Calculated properties

With PBEsol, we obtain for Cd2ZnSTe2 (space group Imm2) a formation energy of -0.44 eV/atom. With WC, we obtain for ScTiS (space group P4/nmm) (remark: doubtful: it includes the strain energy of another functional's geometry) a formation energy of -1.30 eV/atom. Calculations on TaNb2Mn (space group Immm) with r2SCAN+rVV10 (remark: doubtful: it includes the strain energy of another functional's geometry) yield a formation energy of 0.03 eV/atom. Calculations on Hf3MoRu2 (space group P4/mmm) with WC yield a formation energy of -0.53 eV/atom. With HSE06, we obtain for ZrIr5P (space group P4/mmm) a formation energy of -0.77 eV/atom. Calculations on HfSnO4 (space group P-421m) with HSE06 (remark: doubtful: it includes the strain energy of another functional's geometry) yield a formation energy of -2.61 eV/atom. With rVV10, we obtain for Hf2Se4IBr3 (space group P1) a formation energy of -1.14 eV/atom. Calculations on LuCu4Ga (space group Cmmm) with HSE06 (remark: doubtful: it includes the strain energy of another functional's geometry) yield a formation energy of -0.28 eV/atom. Calculations on MgOsO4 (space group Pnc2) with revTPSS (remark: doubtful: it includes the strain energy of another functional's geometry) yield a formation energy of -1.45 eV/atom. Calculations on Cu2CaSnSSe3 (space group Cm) with r2SCAN yield a formation energy of -0.78 eV/atom. Calculations on C40 VSi2 (space group P6222) with HSE06 (remark: doubtful: it includes the strain energy of another functional's geometry) yield a formation energy of -0.54 eV/atom. In experiments on it, the formation enthalpy is -125.6 kJ/mol (hexagonal). With r2SCAN, we obtain for MgCdSi2Sb3As (space group P1) a formation energy of -0.11 eV/atom.